CCSD(T)//ωB97X-D3(BJ) run on gas-phase dissociation CuCl(py) → Cu(py) + Cl, py: pyridine (remark: not checked against measurements) finished: bond dissociation energy at 0 K = 5.13 eV
B2GP-PLYP-D3(BJ)//ωB97X-D3(BJ) run on gas-phase dissociation CoCp(SMe2) → Co(SMe2) + Cp (remark: not checked against measurements; a ground state's spin is unsure) finished: bond dissociation energy at 0 K = 4.23 eV
ωB97M-V//ωB97X-D3(BJ) run on gas-phase dissociation TiPh(OMe)3 → Ti(OMe)3 + Ph (remark: not checked against measurements) finished: bond dissociation energy at 0 K = 2.77 eV
r2SCAN-D4//ωB97X-D3(BJ) run on the gas-phase dissociation Hf(OMe)4(OMe2) → Hf(OMe)3(OMe2) + OCH3 (remark: not checked against measurements) finished: bond dissociation energy at 0 K = 4.90 eV
B2GP-PLYP-D3(BJ)//ωB97X-D3(BJ) run on gas-phase dissociation AsMe2(NEt2) → AsMe2 + NEt2 (remark: not checked against measurements) finished: bond dissociation energy at 0 K = 2.39 eV
r2SCAN-D4//ωB97X-D3(BJ) run on gas-phase dissociation TiCl3(dmae) → TiCl3 + dmae, dmae: 2-dimethylaminoethoxo (remark: not checked against measurements) finished: bond dissociation energy at 0 K = 4.33 eV
CCSD(T)//ωB97X-D3(BJ) run on TaCl4(AsH3) + Cl channel of gas-phase TaCl5(AsH3) dissociation (remark: not checked against measurements) finished: bond dissociation energy at 0 K = 3.65 eV
r2SCAN-D4//ωB97X-D3(BJ) run on the gas-phase dissociation Y(NH2)(OiPr)2 → Y(NH2)(OiPr) + OiPr (remark: not checked against measurements) finished: bond dissociation energy at 0 K = 4.67 eV